Crystal & Case & Method & Remark & Result \\
\hline
thermal ALD of CuAl2 on Al/Cu-terminated θ-CuAl2(101) from Cu(acac)2, then Al(N(CH3)2)3, then H2 & doses: 10 Pa for 2 s then 100 Pa for 10 s then 100 Pa for 10 s, with 5 s purges, acac: acetylacetonate & a mean-field microkinetic model on rev-vdW-DF2 (worse than guessing on published processes) & this model missed its lab check; growth from the precursor alone may be false; the precursor already loosens a ligand as it lands; the model has no sink for the precursor's carbon, so any that stays limits growth; saturation is unsure, as dense layers rebuild the surface; no growth of CuAl2, with solid C favoured; that may be false, as this functional puts deposition too far uphill & net Al GPC at 100 °C 0.00 atoms/nm²; net Cu GPC at 100 °C 0.00 atoms/nm² \\
thermal ALD of Ni2Al3 on Al-terminated Ni2Al3(10-11) from Ni(tmeda)Cl2, then Al(CH3)2Cl, then H2 & doses: 10 Pa for 2 s then 100 Pa for 10 s then 100 Pa for 10 s, with 5 s purges, tmeda: tetramethylethylenediamine & a mean-field microkinetic model on rev-vdW-DF2 (worse than guessing on published processes) & this model missed its lab check; the precursor already loosens a ligand as it lands; the model has no sink for the precursor's carbon, so any that stays limits growth; no growth of Ni2Al3, with solid C favoured; that may be false, as this functional puts deposition too far uphill & net Al GPC at 100 °C 0.00 atoms/nm²; net Ni GPC at 100 °C 0.018 atoms/nm² \\